Calculated properties

| Formula | Space group | System | Theory | Remark | Formation energy [eV atom⁻¹] |
|---|---|---|---|---|---|
| triclinic Lu6In2S11O | P1 | - | MACE-MPA-0 (machine-learned potential) | - | -1.74 |
| orthorhombic Ce2CoIr3B4C2 | C222 | - | DFT-r2SCAN | - | -0.64 |
| rhombohedral NaAl2TaO6 | R-3 | - | DFT-PBEsol | - | -2.77 |
| tetragonal La4Pt6ZnHgSn8 | I-42m | - | SCAN | doubtful: it includes the strain energy of another functional's geometry | -0.98 |
| KNa2YBrCl5 | P1 | - | DFT (LDA) | doubtful: it includes the strain energy of another functional's geometry | -2.16 |
| hexagonal Ca3RhIn3Ge2 | P-62m | - | r²SCAN+D3(BJ) | - | -0.69 |
| trigonal SrFeRuO6 | P312 | - | DFT-r2SCAN | - | -1.70 |
| monoclinic ordered Rb0.5K0.5N2 | C2/m | - | DFT-HSE06 | doubtful: it includes the strain energy of another functional's geometry | 0.04 |
| trigonal Au2Zn3 | P-3m1 | - | PET-MAD-S 1.6 (machine-learned potential) | - | -0.21 |
| rhombohedral HfZn3Ga3 | R-3m | - | r²SCAN+SOC | doubtful: it includes the strain energy of another functional's geometry | -0.19 |
| MgHf4N5 | I4/m | - | DFT-PBEsol | - | -1.87 |
| tetragonal CoNbGe2 | P4/nmm | - | BEEF-vdW | doubtful: it includes the strain energy of another functional's geometry | -0.26 |
| TaO2I | Cmcm | sheet, 1 layer | SevenNet-0+D3(BJ) (machine-learned potential) | - | -2.22 |
| orthorhombic Y2Sc2Sb3Te | Cmmm | - | PET-OMat-S (machine-learned potential) | - | -1.09 |
| monoclinic Sc2NiCu6 | C2/m | - | r²SCAN+rVV10 | - | -0.15 |
| monoclinic FrCsAu6Se4 | C2/m | - | DFT-r2SCAN | - | -0.53 |
| hexagonal BaPtTe | P6_3/mmc | - | SevenNet-l3i5 (machine-learned potential) | - | -1.16 |
| Janus SnSSe | P3m1 | 2D sheet, 1 ML | rev-vdW-DF2 | - | -0.34 |
| tetragonal Ba4Na4Se3SF4 | I4mm | - | DFT-PBEsol | - | -2.37 |
| trigonal Al2InB3P3Sb3 | P31m | - | PET-OMAD-S (machine-learned potential) | - | 0.00 |
| Sc6ZnSe5 | C2/m | - | PET-OMat-S (machine-learned potential) | - | -1.38 |
| tetragonal Ti3Te2 | I4/mmm | - | mBEEF | doubtful: it includes the strain energy of another functional's geometry | -0.58 |
| orthorhombic Ti2Ta2Co3RuAl8 | Fmm2 | - | PET-OMat-S (machine-learned potential) | - | -0.35 |
| monoclinic ordered GaTe0.5S0.5 | C2/m | 2D sheet, 1 ML | PBEsol+D3(BJ) | doubtful: it includes the strain energy of another functional's geometry | -0.37 |
| cubic Zr4RuOs3Fe4Sn4 | P-43m | - | OFR2 | doubtful: it includes the strain energy of another functional's geometry | -0.28 |
| orthorhombic SrZnO2 | Pna2_1 | - | optPBE-vdW | doubtful: it includes the strain energy of another functional's geometry | -2.23 |
| orthorhombic WPt2 | Cmcm | - | r²SCAN+SOC | - | -0.31 |
| monoclinic Ti7PtAg4 | C2/m | - | DFT-r2SCAN | doubtful: it includes the strain energy of another functional's geometry | -0.07 |
| hexagonal Mg3Sc3Pd2Au | P-62m | - | PET-OMat-S (machine-learned potential) | - | -0.61 |
| Cs3RbOBr2 | Immm | - | DFT-r2SCAN | - | -1.69 |
| orthorhombic Sr5CaNi3Si9 | Amm2 | - | DFT-PBEsol | - | -0.53 |
| rhombohedral Sc4RhInGa2 | R-3m | - | DFT-PBEsol | - | -0.66 |